DFT results

Within r²SCAN, cleavage through a sheet of Se on Cu sites in the (111) plane of copper [Fm-3m] (Γ_Se = 4.52 nm⁻² (1 per 4 primitive 2D cells), cell charge q = 0, cleaved between atomic planes spaced by 2.06 Å) (remark: not checked against measurements) is found to have a change in work of separation per Se solute atom vs. the undoped crystal, without surface relaxation of -1.59 eV, a theoretical cohesive strength for rigid-block separation of 14.2 GPa and a relative change in maximum cleavage stress compared with the pristine crystal of -36.3 %. Cleavage through a sheet of Se on Al sites in the (111) plane of aluminum [Fm-3m] (Γ_Se = 3.63 nm⁻² (1 per 4 primitive 2D cells), cell charge q = 0, cleaved between atomic planes spaced by 2.30 Å) was studied in RPBE on rescaled r2SCAN geometries (remark: not checked against measurements), where its change in work of separation per Se solute atom vs. the undoped crystal, without surface relaxation equals -0.94 eV, its ideal cleavage strength (rigid separation, estimated at the opening where the r2SCAN stress peaks) equals 7.51 GPa and its estimated change in peak cohesive stress (σ_max − σ_max,pure)/σ_max,pure at the r2SCAN peak-traction opening equals -30.5 %. Cleavage through a sheet of Se on Co sites in the (0001) plane of cobalt [P63/mmc] (Γ_Se = 4.78 nm⁻² (1 per 4 primitive 2D cells), cell charge q = 0, cleaved between atomic planes spaced by 1.98 Å) was studied in RPBE on rescaled PBEsol geometries (remark: not checked against measurements), where its change in work of separation per Se solute atom vs. the undoped crystal, without surface relaxation equals -1.79 eV, its maximum traction under rigid separation (estimated at the PBEsol peak-traction opening) equals 20.1 GPa and its relative change in cohesive strength vs. the pure crystal (estimated at the separation where the PBEsol traction peaks) equals -30.6 %.